r2SCAN on HSE06 geometries run on monoclinic hafnium oxide, Ni_i, charge -1, spin 1/2, about C1 symmetry, nucleus: Hf with 7 O at 2.06 to 2.32 Å and 1 Ni at 2.56 Å, 2.56 Å from the atom with the most spin (remark: hardly checked against measurements for such a metal; this charge is never the stable one; the orbital term is left out, and may be large; the isotropic part lacks core polarization) finished: isotropic ¹⁷⁷Hf hyperfine coupling a = 24.8 MHz, axial ¹⁷⁷Hf hyperfine coupling b (A∥ = a + 2b) = 4.36 MHz